Simulation summary

Calculations on GaAlB₂N₄ (space group Amm2, No. 38) ((001)-plane biaxial strain: -2.25%, cell clamped out of plane) with GGA-PBEsol (remark: without LO-TO splitting) yield a highest phonon wavenumber at q = 0 (without LO–TO splitting) of 982 cm⁻¹.

With MACE-MPA-0 (machine-learned potential), we obtain for ScPtPdIn (space group F4̄3m, No. 216) ((111)-plane biaxial strain: -3.6%, cell clamped out of plane) (remark: without LO-TO splitting) a highest phonon wavenumber at q = 0 (without LO–TO splitting) of 233 cm⁻¹.